Computed values

When CuNiRu2O6 (P-1) is calculated with r2SCAN+U, the max. atomic moment is 1.69 μ_B and the magnetic polarization J is 0.11 T.
When orthorhombic Cd$_{3}$Cr$_{9}$S$_{16}$ (Cmc2$_{1}$, no. 36) is calculated with r2SCAN, the max. atomic moment is 2.96 μ_B, the magnetic polarization J is 0.00 T and the energy change from FM to the most stable non-FM ordering is -33.9 meV per magnetic atom.
We ran r2SCAN+U on MnGeBO5 (P21/m) and found that its max. atomic moment is 3.29 μ_B, its magnetic polarization J is 0.00 T and its energy change from FM to the most stable non-FM ordering is -58 meV per magnetic atom.
When inverse Heusler Mn2CoSi (F-43m) is calculated with r2SCAN, the max. atomic moment is 3.08 μ_B, the magnetic polarization J is 0.78 T and the Fermi-level spin polarization magnitude is 100 %.
When orthorhombic HoMnPS (Cmc2$_{1}$, no. 36) is calculated with r2SCAN+rVV10 (remark: 4f moments left out), the max. atomic moment is 4.05 μ_B, the magnetic polarization J is 0.00 T and the energy change from FM to the most stable non-FM ordering is -129 meV per magnetic atom.
When AgTiF6 (P4/m) is calculated with r2SCAN+rVV10, the max. atomic moment is 0.38 μ_B, the magnetic polarization J is 0.00 T and the energy change from FM to the most stable non-FM ordering is -35 meV per magnetic atom.
We ran r2SCAN+rVV10 on monoclinic MnFeSe$_{2}$I (P2$_{1}$/m, no. 11) and found that its max. atomic moment is 4.19 μ_B, its magnetic polarization J is 0.00 T and its energy change from FM to the most stable non-FM ordering is -242 meV per magnetic atom.
When monoclinic Cu$_{2}$Mg$_{4}$V$_{2}$O$_{11}$ (C2/m, no. 12) is calculated with HSE06, the max. atomic moment is 0.73 μ_B, the magnetic polarization J is 0.00 T and the energy change from FM to the most stable non-FM ordering is -41 meV per magnetic atom.
When hexagonal Cr$_{2}$VTe$_{3}$ (P6$_{3}$/mcm, no. 193) is calculated with r2SCAN+rVV10, the max. atomic moment is 3.78 μ_B, the magnetic polarization J is 0.67 T, the Fermi-level spin polarization magnitude is 100 % and the energy change from FM to the most stable non-FM ordering is -32 meV per magnetic atom.
When ZrTi2Nb (F-43m) is calculated with r2SCAN, the max. atomic moment is 1.15 μ_B, the magnetic polarization J is 0.21 T and the Fermi-level spin polarization magnitude is 19 %.
We ran r2SCAN on tetragonal Mo$_{3}$Mn (P4/nmm, no. 129) and found that its max. atomic moment is 3.47 μ_B, its magnetic polarization J is 0.00 T, its Fermi-level spin polarization magnitude is 0.00 % and its energy change from FM to the most stable non-FM ordering is -127 meV per magnetic atom.
When monoclinic Ni$_{3}$IrO$_{5}$ (Pm, no. 6) is calculated with r2SCAN+U, the max. atomic moment is 1.65 μ_B, the magnetic polarization J is 0.02 T, the Fermi-level spin polarization magnitude is 11 % and the energy change from FM to the most stable non-FM ordering is -99 meV per magnetic atom.
When Cr7Ge (P-4m2) is calculated with PBEsol, the max. atomic moment is 1.12 μ_B, the magnetic polarization J is 0.27 T and the Fermi-level spin polarization magnitude is 30 %.
We ran PBE0 on rhombohedral Li$_{4}$Mn(O$_{2}$)$_{3}$ (R3c, no. 161) and found that its max. atomic moment is 4.18 μ_B, its magnetic polarization J is 0.00 T and its energy change from FM to the most stable non-FM ordering is -20 meV per magnetic atom.
We ran HSE06 on trigonal Li$_{2}$CoO$_{2}$ (P$\bar{3}$m1, no. 164) (remark: the magnetic order is undecided) and found that its max. atomic moment is 2.64 μ_B, its magnetic polarization J is 0.00 T and its energy change from FM to the most stable non-FM ordering is -1 meV per magnetic atom.
When Li7Fe4Co4As8 (Pmm2) is calculated with r2SCAN, the max. atomic moment is 2.76 μ_B, the magnetic polarization J is 0.00 T and the Fermi-level spin polarization magnitude is 0.00 %.